HSE06 run on Sc2Se3 (P21/m), (100) surface, 13.0 Å film finished: theoretical smallest direct gap = 2.007 eV; vs lab value: bulk Sc2Se3 (Fddd): band gap 2.13 eV